rutile-type TiO₂, (100) epitaxial film at a biaxial misfit strain of +0.5%, C2 phase; PBEsol (remark: not checked against measurements; its symmetry isn't settled); lowest optical phonon frequency at q = 0 (24-atom cell, no non-analytic correction) 8 cm⁻¹; max. optical phonon freq. at Γ (24-atom cell, no NAC) 792 cm⁻¹
perovskite-phase BaZrO₃, (001) film at +2% biaxial strain, space group Fmmm; PBEsol (remark: not checked against measurements; its symmetry isn't settled); lowest optical phonon frequency at q = 0 (20-atom cell, no non-analytic correction) 13 cm⁻¹; max. optical phonon freq. at Γ (20-atom cell, no NAC) 764 cm⁻¹
rock-salt MgO with 4 Be for Mg in 16 formula units, one quasi-random cell, (001) film at 0% biaxial strain, space group P1; PBEsol (remark: not checked against measurements); lowest optical phonon frequency at q = 0 (32-atom cell, no non-analytic correction) 168 cm⁻¹; max. optical phonon freq. at Γ (32-atom cell, no NAC) 946 cm⁻¹
perovskite-phase GdScO₃, epitaxial (001) film, -1% in-plane biaxial strain, P21/m symmetry; PBEsol (remark: not checked against measurements); lowest optical phonon frequency at q = 0 (20-atom cell, no non-analytic correction) 80 cm⁻¹; max. optical phonon freq. at Γ (20-atom cell, no NAC) 671 cm⁻¹
rutile-type TiO₂ with 2 substitutional Al on the Ti sublattice and 1 vacancy on the O sublattice per 16-formula-unit cell, most stable candidate in the search, +2% biaxially strained (101) layer with P1 symmetry; PBEsol (remark: not checked against measurements; the rutile cell can't hold a distortion that may lower it; for one orientation of the dopants); lowest optical phonon frequency at q = 0 (47-atom cell, no non-analytic correction) 80 cm⁻¹; max. optical phonon freq. at Γ (47-atom cell, no NAC) 865 cm⁻¹
Sn-substituted rutile TiO₂ (1 Sn_Ti per 8-f.u. cell), coherent (101) epilayer on RuO₂ substrate, SG P1; PBEsol (remark: not checked against measurements; for one orientation of the dopants); lowest optical phonon frequency at q = 0 (24-atom cell, no non-analytic correction) 26 cm⁻¹; max. optical phonon freq. at Γ (24-atom cell, no NAC) 817 cm⁻¹
perovskite-phase SrTiO₃, (110) epitaxial film at a biaxial misfit strain of -0.5%, P1 phase; PBEsol (remark: not checked against measurements; its symmetry isn't settled); lowest optical phonon frequency at q = 0 (20-atom cell, no non-analytic correction) 23 cm⁻¹; max. optical phonon freq. at Γ (20-atom cell, no NAC) 825 cm⁻¹
(V + N)-doped rutile TiO₂ (8-f.u. cell, 1 Ti replaced with V, 1 O replaced with N), lowest in energy of the arrangements tried, relaxed to σ_ij = 0, Cm space group; PBEsol (remark: not checked against measurements); lowest optical phonon frequency at q = 0 (24-atom cell, no non-analytic correction) 62 cm⁻¹; max. optical phonon freq. at Γ (24-atom cell, no NAC) 959 cm⁻¹
rutile-type TiO₂, (110) film strained 25% of the way to the lattice of RuO2, space group Cmm2; PBEsol (remark: not checked against measurements; its symmetry isn't settled; a negative frequency is imaginary); lowest optical phonon frequency at q = 0 (24-atom cell, no non-analytic correction) -8 cm⁻¹; max. optical phonon freq. at Γ (24-atom cell, no NAC) 799 cm⁻¹
perovskite PbSnO3, stress-free, space group R3c; PBEsol (remark: not checked against measurements); lowest optical phonon frequency at q = 0 (20-atom cell, no non-analytic correction) 54 cm⁻¹; max. optical phonon freq. at Γ (20-atom cell, no NAC) 707 cm⁻¹
perovskite-phase BaSnO₃, epitaxial (111) film, 0% in-plane biaxial strain, R3̄c symmetry; PBEsol (remark: not checked against measurements; its symmetry isn't settled); lowest optical phonon frequency at q = 0 (20-atom cell, no non-analytic correction) 18 cm⁻¹; max. optical phonon freq. at Γ (20-atom cell, no NAC) 736 cm⁻¹
Sn-alloyed anatase TiO₂ with 4 Sn on the Ti sublattice per 8 formula units, single quasirandom supercell with P2221 symmetry at zero stress; PBEsol (remark: not checked against measurements); lowest optical phonon frequency at q = 0 (24-atom cell, no non-analytic correction) 37 cm⁻¹; max. optical phonon freq. at Γ (24-atom cell, no NAC) 793 cm⁻¹
rutile TiO2 with 2 Al for Ti and 1 O vacancy in 16 formula units, lowest arrangement found, (100) film clamped to the lattice of RuO2, space group P1; PBEsol (remark: not checked against measurements; the rutile cell can't hold a distortion that may lower it); lowest optical phonon frequency at q = 0 (47-atom cell, no non-analytic correction) 54 cm⁻¹; max. optical phonon freq. at Γ (47-atom cell, no NAC) 872 cm⁻¹
(Ba + F)-doped rutile TiO₂ (8-f.u. cell, 1 Ti replaced with Ba, 2 O replaced with F), stress-free Imm2 phase, lowest-energy configuration sampled; PBEsol (remark: not checked against measurements; the rutile cell is partly reconstructed); lowest optical phonon frequency at q = 0 (24-atom cell, no non-analytic correction) 59 cm⁻¹; max. optical phonon freq. at Γ (24-atom cell, no NAC) 834 cm⁻¹
TiO₂ (anatase, 12 f.u.) with 2 of the Ti sites occupied by Nd and 1 of the O sites vacant, most stable configuration found, fully relaxed cell, P1 symmetry; PBEsol (remark: not checked against measurements; the anatase cell is partly reconstructed); lowest optical phonon frequency at q = 0 (35-atom cell, no non-analytic correction) 58 cm⁻¹; max. optical phonon freq. at Γ (35-atom cell, no NAC) 875 cm⁻¹
Ruddlesden-Popper form of Sr₂TiO₄, (001) epi layer, fully strained to SrRuO₃, sp. gr. I4/mmm; PBEsol (remark: not checked against measurements); lowest optical phonon frequency at q = 0 (28-atom cell, no non-analytic correction) 62 cm⁻¹; max. optical phonon freq. at Γ (28-atom cell, no NAC) 792 cm⁻¹